Computed values

Formula	Case	Method	Remark	Result
interstitial C at the Σ23 (5 -14 3)/(-5 -13 6) asymmetric GB of bcc Mo, θ = 40.5°	site no. 69 of 82 in order of increasing energy from a machine-learning potential, 0.66 solutes per nm²	PBEsol + Landauer transport	the same calculation in r2SCAN missed its lab check on pure metals' clean boundaries	ΔRA relative to the clean boundary 0.032 fΩ m²; resistance-area product 0.923 fΩ m²; mean electron reflection probability for incidence from the (5 -14 3) grain 54.0 %; mean electron reflection probability for incidence from the (-5 -13 6) grain 53.4 %; Landauer conductance per unit area 0.5816 ×10¹⁵ S/m²
Ni at the symmetric (10-11)[1-210] tilt GB in Ru (hcp)	Ru-site substitution, solute areal density 2.53 nm⁻²	r²SCAN + Landauer transport	this method missed its lab check on pure metals' clean boundaries; may not be converged	ΔRA relative to the clean boundary 0.097 fΩ m²; resistance-area product 0.381 fΩ m²; mean electron reflection probability 38.2 %; Landauer conductance per unit area 1.003 ×10¹⁵ S/m²